First-principles data

r2SCAN meta-GGA predicts that Ba3Mg3Sb2AsH3 (space group R3, No. 146) has a V/N of 25 A^3/atom.
r2SCAN meta-GGA gives zinc-blende GaN (strained +3% in shear between [110] and [001]) a static dielectric constant κ of 10. Experimentally, unstrained GaN (zincblende, F-43m) has a static permittivity of 9.3.
DFT (PBEsol) gives MgBeSe2 (space group Cm, No. 8) a bulk modulus of 61 GPa.
r2SCAN meta-GGA predicts that Sn2F3Br (space group Cmcm) (on the lattice of Sn2F3I) has a mean nearest-neighbour distance of 2.353 angstrom and an avg. NN distance at the Br site (15 neighbors) of 3.727 angstrom.